Computed values

When the (001) surface of Mg4PdBi in C2/c (7.9 Å film) is calculated with r2SCAN+SOC, the density of states within about 0.2 eV of the Fermi energy is 0.352 states/eV per atom.

When CaPbGeO4 in Fdd2 is calculated with optB86b-vdW, the orientationally averaged effective hole mass (harmonic average) is 1.465 m₀.

We ran r2SCAN+D3(BJ)-ATM on BaPdAg2Ga4 in R-3m and found that its density of states within about 0.2 eV of the Fermi energy is 0.394 states/eV per atom.

When Sr replacing La (6-fold site) in La3Al2 in P4/mbm (on 1 of 18 sublattice sites) is calculated with DFT (r2SCAN), the cell length a is 8.137 angstrom, the c is 4.797 angstrom, the mean dopant-site bond length (CN = 6) is 3.455 angstrom and the volumetric strain based on volume per atom is 0.604 %.

We ran r2SCAN+D3(BJ)-ATM on a nanosheet of Ta2Te3 in C2/m (N = 2 layers) and found that its work function Φ is 4.76 eV.

We ran DFT (PBEsol) on FePt5Zn4 in P4/mmm and found that its formation enthalpy is -0.49 eV per atom.

When Lu replacing Y in Y3Rh9Sn3Si2 in P-62m (on 1 of 6 sublattice sites) is calculated with MS-B86bl, the density of states within about 0.4 eV of the Fermi energy is 0.280 states/eV per atom.

We ran hybrid DFT (HSE06) on the (001) surface of MgCu4P2 in P42/mnm (3.7 Å film) (remark: doubtful) and found that its computed minimum direct band gap is 0.562 eV.

We ran DFT (r2SCAN) on ZrSnO4(001) surface in C2/c (3.8 Å thick) and found that its ionisation energy is 7.04 eV.

When the (001) surface of Na3ScF6 in P21/c (16.2 Å film) is calculated with DFT (r2SCAN), the electron affinity χ is 0.65 eV.

We ran r2SCANh on C replacing N (site 3 of 7) in Sc4In3N7 in Imm2 (on 1 of 14 sublattice sites) and found that its computed largest Eg near the Fermi energy is 1.343 eV and its computed energy separation between the highest filled and lowest empty states is 0.000 eV.

We ran DFT (PBEsol) on a neutral interstitial H atom in CaLaN4 in C2 (24-atom supercell) and found that its density of states within about 0.4 eV of the Fermi energy is 0.424 states/eV per atom.